Computed values

Crystal & Symmetry & System & Method & Remark & Result \\
\hline
AgBr5ClCs2Si & I4mm, No. 107 & - & r²SCAN & - & second-order elastic constant C33 32.65 GPa; second-order elastic constant C44 12.94 GPa; Poisson's ratio (Hill) 0.289; speed of sound (longitudinal, polycrystalline) 3.075 km s⁻¹; aggregate shear-wave velocity V_S 1.674 km s⁻¹; Debye temperature Θ_D from the average sound velocity 177.3 K \\
Ca2F2Li2STe & P4mm, No. 99 & - & DFT-LDA & - & second-order elastic constant C33 84.53 GPa; second-order elastic constant C44 35.51 GPa; Poisson's ratio (Hill) 0.249; speed of sound (longitudinal, polycrystalline) 5.363 km s⁻¹; aggregate shear-wave velocity V_S 3.101 km s⁻¹; Debye temperature Θ_D from the average sound velocity 401.5 K \\
As2CoW & P6_3/mmc, No. 194 & - & HSE & - & second-order elastic constant C33 334.0 GPa; second-order elastic constant C44 163.5 GPa; Poisson's ratio (Hill) 0.260; speed of sound (longitudinal, polycrystalline) 5.628 km s⁻¹; aggregate shear-wave velocity V_S 3.206 km s⁻¹; Debye temperature Θ_D from the average sound velocity 434.2 K \\
MgSb2O6 & P-31m & - & vdW-DF2 & - & second-order elastic constant C33 134.5 GPa; second-order elastic constant C44 49.45 GPa; Poisson's ratio (Hill) 0.271; speed of sound (longitudinal, polycrystalline) 5.910 km s⁻¹; aggregate shear-wave velocity V_S 3.315 km s⁻¹; Debye temperature Θ_D from the average sound velocity 473.1 K \\
Al4LuNb2 & I4/mmm, No. 139 & - & GGA-PBEsol & - & second-order elastic constant C33 202.0 GPa; second-order elastic constant C44 82.65 GPa; Poisson's ratio (Hill) 0.231; speed of sound (longitudinal, polycrystalline) 6.046 km s⁻¹; aggregate shear-wave velocity V_S 3.578 km s⁻¹; Debye temperature Θ_D from the average sound velocity 451.5 K \\
Hf2NbS5Te & P3m1 & - & r2SCAN+rVV10 & - & second-order elastic constant C33 40.83 GPa; second-order elastic constant C44 11.97 GPa; Poisson's ratio (Hill) 0.224 \\
WNi4 & I4/m & - & HSE & - & second-order elastic constant C33 346.6 GPa; second-order elastic constant C44 147.1 GPa; Poisson's ratio (Hill) 0.323; speed of sound (longitudinal, polycrystalline) 5.664 km s⁻¹; aggregate shear-wave velocity V_S 2.899 km s⁻¹; Debye temperature Θ_D from the average sound velocity 430.8 K \\
AgAl2S4 & P-42m, No. 111 & - & DFT-LDA & - & second-order elastic constant C33 68.40 GPa; second-order elastic constant C44 18.19 GPa; Poisson's ratio (Hill) 0.347 \\
Cd3Mg2Te5 & I-4m2, No. 119 & - & r²SCAN & - & second-order elastic constant C33 49.26 GPa; second-order elastic constant C44 19.36 GPa; Poisson's ratio (Hill) 0.342; speed of sound (longitudinal, polycrystalline) 3.423 km s⁻¹; aggregate shear-wave velocity V_S 1.679 km s⁻¹; Debye temperature Θ_D from the average sound velocity 172.2 K \\
MnRu5Si4 & P4/mmm & - & GGA-PBEsol & not the ground state & second-order elastic constant C33 456.4 GPa; second-order elastic constant C44 87.71 GPa; largest local spin magnetic moment μ_spin 3.248 μ_B; Poisson's ratio (Hill) 0.308; speed of sound (longitudinal, polycrystalline) 6.835 km s⁻¹; aggregate shear-wave velocity V_S 3.599 km s⁻¹ \\
CuNb2Sb3 & P-4m2, No. 115 & - & GGA-PBEsol & - & second-order elastic constant C33 246.1 GPa; second-order elastic constant C44 86.42 GPa; Poisson's ratio (Hill) 0.247; speed of sound (longitudinal, polycrystalline) 5.274 km s⁻¹; aggregate shear-wave velocity V_S 3.057 km s⁻¹; Debye temperature Θ_D from the average sound velocity 376.5 K \\
La6O6S2Se & P-31m, No. 162 & in the unit cell of Yb6O6SeS2 & r²SCAN & - & second-order elastic constant C33 347.8 GPa; second-order elastic constant C44 114.4 GPa; Poisson's ratio (Hill) 0.406; speed of sound (longitudinal, polycrystalline) 6.769 km s⁻¹; aggregate shear-wave velocity V_S 2.688 km s⁻¹; Debye temperature Θ_D from the average sound velocity 362.8 K \\
CoPtSi2Ti2 & R3m, No. 160 & - & r²SCAN & - & second-order elastic constant C33 236.9 GPa; second-order elastic constant C44 25.53 GPa; Poisson's ratio (Hill) 0.396; speed of sound (longitudinal, polycrystalline) 5.441 km s⁻¹; aggregate shear-wave velocity V_S 2.260 km s⁻¹; Debye temperature Θ_D from the average sound velocity 303.4 K \\
Ti3Co2Al3 & P-62m & - & GGA-PBEsol & - & second-order elastic constant C33 221.1 GPa; second-order elastic constant C44 85.29 GPa; Poisson's ratio (Hill) 0.272; speed of sound (longitudinal, polycrystalline) 7.141 km s⁻¹; aggregate shear-wave velocity V_S 3.999 km s⁻¹; Debye temperature Θ_D from the average sound velocity 546.2 K \\
AgAl2Te4 & P-42m, No. 111 & - & r²SCAN & - & second-order elastic constant C33 45.11 GPa; second-order elastic constant C44 15.23 GPa; Poisson's ratio (Hill) 0.329; speed of sound (longitudinal, polycrystalline) 3.113 km s⁻¹; aggregate shear-wave velocity V_S 1.572 km s⁻¹; Debye temperature Θ_D from the average sound velocity 165.3 K \\
BaLiSi & P63/mmc & - & r²SCAN & doubtful: it relaxed to a cell whose proportions differ from the given one's by over 8% & second-order elastic constant C33 27.22 GPa; second-order elastic constant C44 11.81 GPa; Poisson's ratio (Hill) 0.379; speed of sound (longitudinal, polycrystalline) 3.425 km s⁻¹; aggregate shear-wave velocity V_S 1.510 km s⁻¹; Debye temperature Θ_D from the average sound velocity 164.6 K \\
Br6SnZn & R-3, No. 148 & - & GGA-PBEsol & - & second-order elastic constant C33 59.90 GPa; second-order elastic constant C44 16.87 GPa; Poisson's ratio (Hill) 0.264; speed of sound (longitudinal, polycrystalline) 2.960 km s⁻¹; aggregate shear-wave velocity V_S 1.677 km s⁻¹; Debye temperature Θ_D from the average sound velocity 184.3 K \\
Br6MgSn & R-3, No. 148 & - & HSE & - & second-order elastic constant C33 53.11 GPa; second-order elastic constant C44 18.01 GPa; speed of sound (longitudinal, polycrystalline) 3.064 km s⁻¹; aggregate shear-wave velocity V_S 1.827 km s⁻¹; Debye temperature Θ_D from the average sound velocity 195.6 K \\
Hf2PtS6 & R-3 & - & rev-vdW-DF2 & - & second-order elastic constant C33 34.65 GPa; second-order elastic constant C44 10.13 GPa; Poisson's ratio (Hill) 0.274; harmonic mean of the directional hole effective masses 0.538 m_e \\
Al3CoNi3Pt & P4mm, No. 99 & - & HSE & - & second-order elastic constant C33 221.9 GPa; second-order elastic constant C44 134.1 GPa; Poisson's ratio (Hill) 0.342; speed of sound (longitudinal, polycrystalline) 5.672 km s⁻¹; aggregate shear-wave velocity V_S 2.780 km s⁻¹; Debye temperature Θ_D from the average sound velocity 408.2 K \\
Pd5Ru4 & I4/mmm, No. 139 & - & GGA-PBEsol & - & second-order elastic constant C33 387.9 GPa; second-order elastic constant C44 148.3 GPa; Poisson's ratio (Hill) 0.297; speed of sound (longitudinal, polycrystalline) 5.771 km s⁻¹; aggregate shear-wave velocity V_S 3.103 km s⁻¹; Debye temperature Θ_D from the average sound velocity 427.6 K \\
MgCdBe2Te4 & P3m1 & - & HSE & - & second-order elastic constant C33 108.8 GPa; second-order elastic constant C44 14.26 GPa; Poisson's ratio (Hill) 0.309; speed of sound (longitudinal, polycrystalline) 3.837 km s⁻¹; aggregate shear-wave velocity V_S 2.018 km s⁻¹; Debye temperature Θ_D from the average sound velocity 221.0 K \\
CHf4NSi2 & P-3m1, No. 164 & - & r²SCAN & - & second-order elastic constant C33 324.7 GPa; second-order elastic constant C44 145.1 GPa; Poisson's ratio (Hill) 0.245; speed of sound (longitudinal, polycrystalline) 5.465 km s⁻¹; aggregate shear-wave velocity V_S 3.177 km s⁻¹; Debye temperature Θ_D from the average sound velocity 424.6 K \\
Mo4V5 & P-3m1, No. 164 & - & GGA-PBEsol & - & second-order elastic constant C33 315.4 GPa; second-order elastic constant C44 89.51 GPa; Poisson's ratio (Hill) 0.375; speed of sound (longitudinal, polycrystalline) 6.143 km s⁻¹; aggregate shear-wave velocity V_S 2.746 km s⁻¹; Debye temperature Θ_D from the average sound velocity 383.8 K \\